First-principles data

Crystal; Space group; System; Method; Remark; Result
monoclinic Hf2Zr2N3; #12; -; r2SCAN, for the best-conducting or the mean polarisation; above a zero of ε1 at 1.57 eV that is too damped to count; energy of the lowest plasmon for the best-conducting or the mean polarisation 14.58 eV
Cd3BeTe4; P-43m; temperature: 300; DFT-PBEsol; -; lattice thermal conductivity along c at 300 K by the Boltzmann equation in PBEsol 4.62 W/(m K)
rhombohedral Sb; #166; -; r2SCAN+D4, with independent particles; -; "film's extinction coefficient k at 193 nm 1.87; film's refractive index n at 193 nm 0.75"
cubic Y4Ir7Si6; #229; -; DFT-r2SCAN; -; "shear modulus 108 GPa; Young's modulus 268 GPa"